{"compound": "RbKAuSb", "space_group": "P21/m", "system": "on the lattice of RbKAuAs", "method": "DFT (r2SCAN)", "remark": "without LO-TO splitting", "highest zone-center phonon frequency [cm⁻¹]": 196}
{"compound": "In3AlSb4", "space_group": "Pmm2", "method": "DFT (PBEsol)", "remark": "without LO-TO splitting", "highest zone-center phonon frequency [cm⁻¹]": 299}
{"compound": "orthorhombic TaWNiCu", "space_group": "Pmmm, #47", "method": "hybrid DFT (HSE06)", "remark": "without LO-TO splitting", "highest zone-center phonon frequency [cm⁻¹]": 234}
{"compound": "Ba2Zn2SiGe", "space_group": "P-6m2", "method": "DFT (PBEsol)", "remark": "without LO-TO splitting", "highest zone-center phonon frequency [cm⁻¹]": 255}
{"compound": "rhombohedral PtAg", "space_group": "R3̄m, #166", "system": "on the lattice of PtPd", "method": "EAM (force field)", "remark": "without LO-TO splitting", "highest zone-center phonon frequency [cm⁻¹]": 211}
{"compound": "Hf2TiZr6Ag3", "space_group": "Cmmm", "system": "+1.5% biaxial strain in the (001) plane", "method": "SevenNet-l3i5 (machine-learned potential)", "remark": "without LO-TO splitting", "highest zone-center phonon frequency [cm⁻¹]": 196}
{"compound": "L12 MnNi₃", "space_group": "Pm3̄m, #221", "system": "-2% uniaxial strain along [110]", "method": "DFT (PBEsol)", "remark": "without LO-TO splitting", "highest zone-center phonon frequency [cm⁻¹]": 313}
{"compound": "rhombohedral Ba₂RhPd", "space_group": "R3m, #160", "system": "+1.5% uniaxial strain along [1-100]", "method": "PET-OMAD-S (machine-learned potential)", "remark": "without LO-TO splitting", "highest zone-center phonon frequency [cm⁻¹]": 183}
{"compound": "orthorhombic Y₂Co₂Ga", "space_group": "Immm, #71", "method": "DFT (r2SCAN)", "remark": "without LO-TO splitting", "highest zone-center phonon frequency [cm⁻¹]": 200}
{"compound": "CsHF", "space_group": "C2/m", "system": "at 4.5 GPa", "method": "DFT (r2SCAN)", "remark": "without LO-TO splitting", "highest zone-center phonon frequency [cm⁻¹]": 4165}
{"compound": "CaZrIr", "space_group": "P4/nmm", "method": "PET-OMat-S (machine-learned potential)", "remark": "without LO-TO splitting", "highest zone-center phonon frequency [cm⁻¹]": 219}
{"compound": "trigonal Ta₅W", "space_group": "P3̄m1, #164", "method": "EAM (force field)", "remark": "without LO-TO splitting", "highest zone-center phonon frequency [cm⁻¹]": 164}